| formula | system | theory | remark | E<sub>t</sub> − E<sub>v</sub> (+2/0), 4H-SiC [eV] |
|---|---|---|---|---|
| Si dangling bond (backed by three C) with added SH near the interface of SiO2 on the polar faces of 4H-SiC (model 3) | depth 0.7 Å in the 4H-SiC, SiO<sub>2</sub> on Si-face (0001), interface 1 | HSE06 | one site in one model; one charge is only metastable; a lower structure may be missing; the passivant also bonds to other atoms; its rebonding leaves an atom further out short of a bond; its depth differs with its charge; this method missed its lab check | -0.27 |